Calculated properties

According to MACE-MPA-0 (machine-learned potential), TaAu5 [Cmmm, no. 65] (remark: doubtful: it relaxed to a cell whose proportions differ from the given one's by over 8%; without LO-TO splitting) has an ω_max(Γ) of 129 1/cm.

According to rMS-RPBEl, PtRh2 [I4/mmm, no. 139] has a density of states within about 0.2 eV of the Fermi energy of 1.515 states/eV per atom and a ⟨vF⟩ of 4.330 10⁵ m/s.

According to PBEsol+D3(BJ)+SOC, wurtzite MgSe [P63mc] (-4.5% biaxial strain in the (10-10) plane) (remark: without LO-TO splitting) has an ω_max(Γ) of 317 1/cm.

According to PET-OMAD-S (machine-learned potential), ZrTi4C5 [I4/m, no. 87] has a second-order elastic constant C44 of 124.6 GPa, a ν (Hill average) of 0.226, a longitudinal acoustic velocity (polycrystalline average) of 8.814 km/s, a shear sound speed (polycrystalline) of 5.247 km/s and an elastic-constant Debye temperature TD of 789.4 K.

According to r²SCAN, ZnNiSb2 [P-3m1, no. 164] (on the lattice of AuNiSb2) has a phonon resistivity ρph perpendicular to c at room temperature of 21.80 μΩ cm, a phonon contribution to the c-axis resistivity at room temperature of 25.77 μΩ cm, a total EPC strength λ of 0.504 and a mean free path le of conduction electrons at room temperature of 6.966 nm.

At the optB88-vdW level, HfZn2Si [P4/mmm, no. 123] shows a density of states within about 0.2 eV of the Fermi energy of 0.327 states/eV per atom and a ⟨vF⟩ of 7.344 10⁵ m/s.

At the DFT-LDA level, t-HfO2 (at 5 GPa) shows a calculated energy band gap of 4.54 eV. As measured, HfO2 (phase not stated) at ambient pressure has a band gap of 5.8 eV (approximate value).

According to r2SCAN+rVV10, Y2Ni2Ga [Immm, no. 71] (+1.5% biaxial strain in the (001) plane) has a V/N of 18.4 A^3/atom.